DFT results

crystal; case; method; remark; result
4H-SiC (P63mc) doped with arsenic to 1.3×10²¹ cm⁻³ (2.78% of the carbon sites); periodic array of neutral dopants, site beside 4 Si (hexagonal), at the undoped r2SCAN lattice, site symmetry 3m, no spin-orbit coupling; LAK on r2SCAN geometries; "not checked against measurements; another form is close in energy, and other methods may prefer it"; "E_v(doped) − E_v(undoped) for the lowest sublevel of the split edge -0.434 eV; spectral weight w of the lowest-lying state split from the VB edge 13 %; shift caused by doping in the second lowest of the levels split from the top of the valence band 0.103 eV; spectral weight of the second-lowest VBM-derived level 84 %"
clean (110) facet of Mo; "reaction HfCl4 → HfCl4* (between the inhibitors) at a full inhibitor layer of 3-hexyne (bound by hexyne → C6H9* + ½ H2; 3.3 per nm²), less one molecule per cell,, 1.54 nm² cell, gas at 10 Pa"; transition-state theory on rev-vdW-DF2//r2SCAN+rVV10; "not checked against measurements; from a constrained structure, not a true saddle; the top may be a constrained point on the way into the layer; with estimated vibrations"; log10 k_fwd (k_fwd in s⁻¹, adsorbed reactant) at 250 °C 9.4
α-cristobalite SiO2(101) with 4.9 single silanols per nm²; "reaction O-Zr(NMe2)3* → O-ZrH(NMe2)2* + MeN=CH2 (β-hydride elimination; following O-H* + Zr(NMe2)4 → O-Zr(NMe2)3* + HNMe2; the grafted Zr is bonded to one O and one OH of the surface), 1.63 nm² cell"; RPBE//r2SCAN+rVV10; not checked against measurements; "reaction energy with products at infinite separation 1.63 eV; ΔE_r at the best site identified, products at infinite separation 1.42 eV; surface reaction energy excluding product desorption 1.39 eV; energy of desorption of the gaseous product 0.23 eV"
the reaction TiHF3* → TiF3* + H* on Al-terminated γ-TiAl(110); -; optB88-vdW//rev-vdW-DF2; "the same calculation in rev-vdW-DF2 missed its lab check; the saddle is mainly another motion than the bond's breaking"; reaction barrier measured from the adsorbed reactant 0.57 eV